| crystal | symmetry | case | functional | remark | result | experiment |
|---|---|---|---|---|---|---|
| YScGe2O7 | C2 | - | PBEsol | - | V/N 13.0 A^3/atom | - |
| Zr3S2Se2Te2 | P-3m1 | 0% unlike-species pairs, P-3m1 ordering | r²SCAN+D3(BJ) | - | V/N 26.3 A^3/atom | - |
| Mn3Al2Si | Cmmm | - | HSE06 | doubtful | bulk modulus B 77 GPa | - |
| CrMn3 | Pm-3m | - | PBEsol | - | enthalpy of formation 0.08 eV/atom | - |
| ZnAl2Se4 | R-3m | +3% biaxial (0001) strain at constant perpendicular cell length | r²SCAN-L | - | theoretical direct gap E_g,dir 1.299 eV | unstrained ZnAl2Se4 (I-4): band gap = 3.5 eV (single crystal, 298 K) |
| C16H4F6As2S2 | P-1 | - | rVV10 | - | V/N 12.6 A^3/atom | - |
| ordered In0.625Ga0.375Se | P3m1 | under uniaxial strain of -1% in the [11-20] direction | rev-vdW-DF2 | - | orientationally averaged effective hole mass (harmonic average) 0.257 m₀; strain energy 0.576 meV atom⁻¹; axial stress under uniaxial loading (tensile positive) -0.630 GPa | - |
| MnFe8Pt3Pd4 | P4mm | - | MACE-MPA-0 (machine-learned potential) | - | enthalpy of formation -0.09 eV/atom | - |
| ZnN6 | C2 | -3% biaxial strain in the (001) plane, other dimensions held | AM05 | - | orientationally averaged effective hole mass (harmonic average) 1.849 m₀ | - |
| Fe3Rh4Si | I4/mmm | - | r2SCAN | - | density of states within about 0.4 eV of the Fermi energy 0.598 states/eV per atom; maximum atom-resolved spin moment 3.451 Bohr magnetons | - |
| TiRuAl | Amm2 | - | LDA | doubtful: it includes the strain energy of another functional's geometry | enthalpy of formation -0.39 eV/atom | - |
| Y9Al3SO2 | P-3m1 | under uniaxial strain of +0.75% in the [0001] direction | HSE06 | - | theoretical bandgap 0.00 eV | - |
| alpha-As2Te3 | C2/m | -0.8% biaxial strain in the (100) plane | r²SCAN+D3(BJ) | - | strain energy 1.042 meV atom⁻¹; mean in-plane normal stress in the tension-positive convention -0.708 GPa | - |
| Ta7Co6 μ phase | - | at 6 gigapascals | TM | - | theoretical bandgap 0.00 eV | - |
| VTe | Cmcm | lattice fixed to that of VSe | HSE06 | - | maximum atom-resolved spin moment 2.366 Bohr magnetons | - |
| Ba2PtNiO6 | Fm-3m | - | HSE12 | - | magnetic moment 0.40 μ_B/atom | - |